Computed values

Crystal  Symmetry  System  Method  Remark  Result
Li2MgZrSeS3  #6  -  PBEsol  doubtful  static dielectric constant ε0 36.3
Pt3Pd2Zn4  P-3m1  (10-11) surface, 10.1 Å film  HSE06  doubtful: it includes the strain energy of another functional's geometry  surface energy σ 1.49 J/m2